Simulation summary

## the reaction AlH2(Me-amd)* → AlH(Me-amd)* + H* on Ru(0001), Me-amd: N,N'-dimethylacetamidinate
optB88-vdW//rev-vdW-DF2 results
remark: the same calculation in rev-vdW-DF2 missed its lab check
activation barrier from the adsorbed reactant: 0.05 eV
energy of the transition state relative to the gas-phase reactant: -3.46 eV

## CH3CH(C)CH3* dissociation to CH3C(C)CH3* + H* on the NiAl(110) surface exposing both Al and Ni
rev-vdW-DF2 results
remark: this method missed its lab check
activation barrier from the adsorbed reactant: 0.77 eV

## surface reaction N2(ad) → 2 N(ad) on Mo(110) with coadsorbed NH (12.5 nm⁻²), surface cell area 1.12 nm²
optB88-vdW//rev-vdW-DF2 results
remark: the same calculation in rev-vdW-DF2 missed its lab check on clean surfaces' barriers; the layer rearranges into a higher form than its reference, and a lower one may exist
activation barrier from the adsorbed reactant: 1.24 eV
reverse activation barrier from the separately adsorbed products: 2.93 eV
energy of the transition state relative to the gas-phase reactant: 0.65 eV
energy of the transition state less that on the clean surface, both relative to the gas: 1.59 eV

## reaction AlH(Me-amd)* → Al(Me-amd)* + H* on Al-terminated θ-CuAl2(001), Me-amd: N,N'-dimethylacetamidinate
optB88-vdW//rev-vdW-DF2 results
remark: the same calculation in rev-vdW-DF2 missed its lab check
activation barrier from the adsorbed reactant: 0.79 eV

## the reaction Co(acac)* → Co* + acac* on Co(0001), acac: acetylacetonate
r2SCAN+rVV10//rev-vdW-DF2 results
remark: the same calculation in rev-vdW-DF2 missed its lab check; the saddle has no imaginary mode on a rigid slab
activation barrier from the adsorbed reactant: 0.57 eV

## reaction Ti(CH3CH(CH3)O)3* → Ti(CH3CH(CH3)O)2* + CH3CH(CH3)O* on Si-terminated C49-TiSi2(021) (axes a < c < b)
rev-vdW-DF2 results
remark: this method missed its lab check
activation barrier from the adsorbed reactant: 0.46 eV

## the reaction Al(CH3)2(Cp)* → Al(CH3)(Cp)* + CH3* on Al/Rh-terminated RhAl(110)
r2SCAN+rVV10//rev-vdW-DF2 results
remark: the same calculation in rev-vdW-DF2 missed its lab check
activation barrier from the adsorbed reactant: 0.13 eV
energy of the transition state relative to the gas-phase reactant: -2.69 eV

## dissociation of adsorbed WO3 into adsorbed WO2 and O on W(110)
rev-vdW-DF2 results
remark: this method missed its lab check
activation barrier from the adsorbed reactant: 0.49 eV
energy of the transition state relative to the gas-phase reactant: -5.54 eV

## reaction CF3C(O)2CHC(CF3)O* → hfac* + O* on Rh(211), hfac: hexafluoroacetylacetonate
optB88-vdW//rev-vdW-DF2 results
remark: the same calculation in rev-vdW-DF2 missed its lab check
activation barrier from the adsorbed reactant: 0.33 eV

## Ti(HBr)(NH)* formation from Ti(NH2)Br* on N/Ti-terminated TiN(100)
optB88-vdW//rev-vdW-DF2 results
remark: the same calculation in rev-vdW-DF2 missed its lab check
activation barrier from the adsorbed reactant: 3.22 eV

## Zn(C2H5)* dissociation into Zn* and C2H5* on Ni(111)
r2SCAN+rVV10//rev-vdW-DF2 results
remark: the same calculation in rev-vdW-DF2 missed its lab check
activation barrier from the adsorbed reactant: 0.70 eV

## Ta(NH)I* → TaNI* + H* on the N-terminated ε-TaN(10-11) surface
optB88-vdW//rev-vdW-DF2 results
remark: the same calculation in rev-vdW-DF2 missed its lab check
activation barrier from the adsorbed reactant: 0.89 eV

## splitting of chemisorbed CH3CH(CH3)O into adsorbed CH3C(CH3)O and a hydrogen adatom on Al-terminated Al3Ti(110)
r2SCAN+rVV10//rev-vdW-DF2 results
remark: the same calculation in rev-vdW-DF2 missed its lab check
activation barrier from the adsorbed reactant: 1.72 eV

## bond scission in CCCC* to give CCC* and a carbon adatom on the Si-terminated IrSi(011) facet (axes ordered b < a < c)
optB88-vdW//rev-vdW-DF2 results
remark: the same calculation in rev-vdW-DF2 missed its lab check; the barrier may be too low, as DFT didn't follow the whole path
activation barrier from the adsorbed reactant: 1.83 eV

## reaction Ir(acac)* → Ir* + acac* on Al/Ir-terminated IrAl(110), acac: acetylacetonate
rev-vdW-DF2 results
remark: this method missed its lab check; the saddle is mainly another motion than the bond's breaking
activation barrier from the adsorbed reactant: 1.07 eV

## reaction Ni(CH2CHCH2)(Cp)* → Ni(Cp)* + CH2CHCH2* on Si-terminated NiSi2(111)
r2SCAN+rVV10//rev-vdW-DF2 results
remark: the same calculation in rev-vdW-DF2 missed its lab check; DFT didn't follow the whole path
activation barrier from the adsorbed reactant: 0.43 eV
energy of the transition state relative to the gas-phase reactant: -1.51 eV

## H2(ads) → 2 H(ads) on Ir(211)
RPBE//rev-vdW-DF2 results
remark: it probably has a faster way to split; the saddle is mainly another motion than the bond's breaking
activation barrier from the adsorbed reactant: 0.23 eV
energy of the transition state relative to the gas-phase reactant: 0.24 eV

## dissociation of surface-bound cyclo[CH(SiH2)CHCHCHCH] into cyclo[CH(SiH)CHCHCHCH]* and H* on NbSi2(10-12) terminated by Si
rev-vdW-DF2 results
remark: this method missed its lab check
activation barrier from the adsorbed reactant: 0.75 eV

## reaction Ru(dmbd)* → Ru* + dmbd* on Al-terminated RuAl(100), dmbd: 2,3-dimethylbutadiene
optB88-vdW//rev-vdW-DF2 results
remark: the same calculation in rev-vdW-DF2 missed its lab check; DFT didn't follow the whole path
activation barrier from the adsorbed reactant: 1.31 eV

## reaction SiCl2* → SiCl* + Cl* on Si-terminated ZrSi2(021) (axes c < a < b)
RPBE//rev-vdW-DF2 results
remark: the saddle is mainly another motion than the bond's breaking
activation barrier from the adsorbed reactant: 0.30 eV
energy of the transition state relative to the gas-phase reactant: -1.38 eV

## Al3Ta(110), Al-terminated: cyclo[CCCHCHCH]* → CCHCHCHC*
rev-vdW-DF2 results
remark: this method missed its lab check
activation barrier from the adsorbed reactant: 0.77 eV

## the reaction CH3CH(CH2)CH3* → CH3C(CH2)CH3* + H* on Al/Sc-terminated Al3Sc(111)
optB88-vdW//rev-vdW-DF2 results
remark: the same calculation in rev-vdW-DF2 missed its lab check
activation barrier from the adsorbed reactant: 0.65 eV

## CH2CH* -> C2H2* + H* on RhSi(011) with the MnP structure, Si-terminated, in the b < a < c setting
optB88-vdW//rev-vdW-DF2 results
remark: the same calculation in rev-vdW-DF2 missed its lab check
activation barrier from the adsorbed reactant: 1.29 eV

## the reaction HCN* → CN* + H* on Si-terminated tetragonal MoSi2(112)
optB88-vdW//rev-vdW-DF2 results
remark: the same calculation in rev-vdW-DF2 missed its lab check; the surface itself rearranges
activation barrier from the adsorbed reactant: 1.35 eV